First-principles data

r2SCAN predicts that Pd4PtAg5 (space group P-1) has a Pd 4d PDOS at E_F (states/eV/Pd atom) of 0.69, a Pt 5d PDOS at E_F (states/eV/Pt atom) of 0.89 and an Ag 4d PDOS at E_F (states/eV/Ag atom) of 0.060.
r2SCAN+rVV10 gives SrCaNi (space group P21/m) a Sr 4d PDOS at E_F (states/eV/Sr atom) of 0.72, a Ca 3d PDOS at E_F (states/eV/Ca atom) of 0.46 and a Ni 3d PDOS at E_F (states/eV/Ni atom) of 0.58.
r2SCAN+rVV10 gives monoclinic Na3AgU2Se6 (space group C2/m) an Ag 4d PDOS at E_F (states/eV/Ag atom) of 0.005, a U 6d PDOS at E_F (states/eV/U atom) of 0.061, a U 5f PDOS at E_F (states/eV/U atom) of 0.81 and a Se 4p PDOS at E_F (states/eV/Se atom) of 0.041.
r2SCAN gives Sr3Ag4In2 (space group C2/m) a Sr 4d PDOS at E_F (states/eV/Sr atom) of 0.61, an Ag 4d PDOS at E_F (states/eV/Ag atom) of 0.044, an In 5s PDOS at E_F (states/eV/In atom) of 0.045 and an In 5p PDOS at E_F (states/eV/In atom) of 1.14.
r2SCAN gives tetragonal HfZr2AuN (space group P4/mmm) a Hf 5d PDOS at E_F (states/eV/Hf atom) of 0.75, a Zr 4d PDOS at E_F (states/eV/Zr atom) of 0.80, an Au 5d PDOS at E_F (states/eV/Au atom) of 0.16 and a N 2p PDOS at E_F (states/eV/N atom) of 0.052.
r2SCAN gives monoclinic VNi6Rh2 (space group C2/m) a V 3d PDOS at E_F (states/eV/V atom) of 0.88, a Ni 3d PDOS at E_F (states/eV/Ni atom) of 0.85 and a Rh 4d PDOS at E_F (states/eV/Rh atom) of 0.72.
r2SCAN gives tetragonal Ni4Zn8In (space group I4/mmm) a Ni 3d PDOS at E_F (states/eV/Ni atom) of 0.59, a Zn 3d PDOS at E_F (states/eV/Zn atom) of 0.009, an In 5s PDOS at E_F (states/eV/In atom) of 0.088 and an In 5p PDOS at E_F (states/eV/In atom) of 0.64.
r2SCAN gives hexagonal Ca2Mn12As7 (space group P-6) a Ca 3d PDOS at E_F (states/eV/Ca atom) of 0.25, a Mn 3d PDOS at E_F (states/eV/Mn atom) of 0.52, an As 4s PDOS at E_F (states/eV/As atom) of 0.010 and an As 4p PDOS at E_F (states/eV/As atom) of 0.10.